1. rhodium gallium selenide RhGaSe3, 2D sheet: LDA conduction band minimum below the vacuum level 5.00 eV
2. ordered Mg0.2Cd0.4Zn0.4Se (11-20) surface (R3m, no. 160), t_film = 4.1 Å: r²SCAN conduction band minimum below the vacuum level 3.44 eV